compound  space group  case  observed  method  remark  result
tetragonal NiOsPt₂  P4/mmm, tetragonal  -  -  PBE  doubtful  mean Fermi velocity 3.376 10⁵ m/s
cubic Ca₃Pb  Pm3̄m, cubic  +1.6% uniaxial strain parallel to [001]  -  PBEsol  -  mean Fermi velocity 2.479 10⁵ m/s; energy relative to the unstrained cell 1.092 meV/atom; uniaxial stress, positive in tension 0.734 GPa
tetragonal CdSb₂Si  P4/mmm, tetragonal  lattice parameters set to CuSiSb₂ values  -  rev-vdW-DF2  doubtful  mean Fermi velocity 10.40 10⁵ m/s
AgSn3  Pm-3m  +3% shear strain between [001] and [110]  -  PBE  -  mean Fermi velocity 8.080 10⁵ m/s; shear stress 0.505 GPa
trigonal CPbSnTi  P3m1, trigonal  -  -  PBEsol  doubtful  mean Fermi velocity 2.736 10⁵ m/s
cubic S  Pm3̄m, cubic  -  S (Fddd): Young's modulus = 19.4 GPa; S (amorphous, glassy): Poisson's ratio = 0.379 (273 K); S (orthorhombic, Fddd): shear modulus = 5.3 GPa (single crystal, 298 K, isotropic average)  r2SCAN  doubtful  mean Fermi velocity 15.29 10⁵ m/s; shear modulus (Hill average) 17.21 GPa; Young's modulus (Hill average) 48.60 GPa; elastic constant C11 125.0 GPa; elastic constant C12 75.04 GPa; Poisson's ratio (Hill average) 0.412
cubic Mg₃P  Pm3̄m, cubic  -  -  PBEsol  doubtful  mean Fermi velocity 8.708 10⁵ m/s
delafossite CoO₂Pt  -  biaxially strained by -1.5% in the (0001) plane  -  optB88-vdW  -  mean Fermi velocity 5.708 10⁵ m/s